Computed values

formula  space group  functional  result  expt.
PbAc2I2  No. 166  r2SCAN+rVV10  E_above_hull 0.0 meV per atom; cohesive energy 4.10 eV atom⁻¹; D_calc 6.86 g/cm3; DFT+SOC formation energy -1.372 eV atom⁻¹  -
Hf4AlC2P  No. 187  r²SCAN  ħω_p 3.96 eV; vF,rms 5.09 ×10⁵ m/s; figure of merit ρ0λ 16.5 ×10⁻¹⁶ Ω m²; lowest plasma frequency ωp 1.61 eV; ħω_p (max) 4.71 eV; ρ0λ along the best axis 11.7 ×10⁻¹⁶ Ω m²  -
Ti3Si2  P4/mbm  r²SCAN  ρλ along the worst axis 18.0 ×10⁻¹⁶ Ω m²  -
Li3YSc2Te6  No. 12  r2SCAN+rVV10  me* 0.52 m0  -
YPd6Si4  P-6m2  r²SCAN  ε″ (interband, 3 eV) 11; ε″ (interband, 5 eV) 7.5  -
Sr4Sn5Ge2  P2/m  r²SCAN  average Bader charge of Sr 1.36 e; average Bader charge of Sn -0.71 e; average Bader charge of Ge -0.93 e  -
NpIrSn  Amm2  r²SCAN  cell volume per atom 21.6 Å³/atom  -
RbNa2SbS4  No. 121  r2SCAN+rVV10  E_above_hull 0.0 meV per atom; cohesive energy 3.27 eV atom⁻¹; D_calc 2.85 g/cm3; DFT+SOC formation energy -0.998 eV atom⁻¹  -
Rb2KPdO2  No. 58  HSE  largest sphere-integrated Pd moment magnitude 0.51 Bohr magnetons; largest sphere-integrated O moment magnitude 0.21 Bohr magnetons  -
antiperovskite rubidium auride oxide  -  r2SCAN+rVV10  Pugh's ratio B/G 1.83; longitudinal sound velocity vL 2.69 km s⁻¹; transverse acoustic velocity 1.51 km s⁻¹; average sound speed v_avg 1.68 km s⁻¹; T_Debye 157 K; lower limit of lattice thermal conductivity 0.31 W/m·K  -
NaNiFeF6  No. 163  r2SCAN+U  average Bader charge of Na 0.92 e; average Bader charge of Ni 1.49 e; average Bader charge of Fe 2.14 e; average Bader charge of F -0.76 e  -
wurtzite indium monoantimonide  -  HSE  calculated Eg^dir 0.37 eV; calculated Eg^SOC 0.11 eV; calculated spin-orbit-corrected direct band-gap energy 0.11 eV  InSb (ZnS type, F-43m): band gap = 0.17 eV (298 K); InSb (zincblende, F-43m): band gap = 0.17 eV (300 K)
Ba2Ir7O18  No. 2  HSE  largest sphere-integrated Ir moment magnitude 0.65 Bohr magnetons; largest sphere-integrated O moment magnitude 0.36 Bohr magnetons  -
RbMnCrSe3  No. 11  r2SCAN+rVV10  effective electron mass in the b direction 3.4 m0; electron effective mass at 3° from the normal to the ab plane 11 m0; effective mass mn* for electrons 3° away from the a axis 36 m0  -
LaRhIrO6  P-31c  r²SCAN  stiffness matrix element C11 235 GPa; stiffness matrix element C12 146 GPa; stiffness matrix element C13 114 GPa; stiffness matrix element C33 162 GPa; stiffness matrix element C44 54.5 GPa; stiffness matrix element C15 15.9 GPa  -
CoIn2SnO6  No. 146  r2SCAN+U  B0 172 GPa  -
ScMg2Zr  No. 123  r²SCAN  saturation magnetization 0.030 T; spin polarisation at the Fermi level -21 %  -
AgGaAl  P3m1  r²SCAN  EFG tensor eigenvalue Vzz for Ag -3.04 ×10²¹ V/m²; asymmetry parameter η of the Ag EFG tensor 0.00; EFG tensor eigenvalue Vzz for Ga -6.77 ×10²¹ V/m²; asymmetry parameter η of the Ga EFG tensor 0.00; abs(CQ) for Ga 28.0 MHz; max. NQR freq. (Ga) 14.0 MHz  -
Sc2NiGe2  No. 12  r²SCAN  stiffness matrix element C46 7.1 GPa  -
HfTa2Mn3  No. 123  r²SCAN  absolute value of the spin moment μS at the Mn site (SOC included) 0.30 Bohr magnetons; net μ_spin (SOC) 0.45 μB per formula unit  -
Zr6In5Sn  No. 71  r²SCAN  EFG tensor eigenvalue Vzz for Sn -16.6 ×10²¹ V/m²; asymmetry parameter η of the Sn EFG tensor 0.10  -
Mg2GaGe  No. 38  r²SCAN  average Bader charge of Mg 1.57 e; average Bader charge of Ga -1.32 e; average Bader charge of Ge -1.82 e  -
Na4Sc3PuS8  R-3m  r²SCAN  saturation magnetization 0.17 T  -
La3RuPd  No. 2  r²SCAN  ħω_p 2.41 eV; vF,rms 2.89 ×10⁵ m/s; figure of merit ρ0λ 25.9 ×10⁻¹⁶ Ω m²; lowest plasma frequency ωp 2.20 eV; ħω_p (max) 2.60 eV; ρ0λ along the best axis 22.5 ×10⁻¹⁶ Ω m²  -